DFT results

crystal; symmetry; theory; remark; top optical phonon [cm⁻¹]
PbFeZr2O6; P4/mmm; MACE-MPA-0 (machine-learned potential); without LO-TO splitting; 820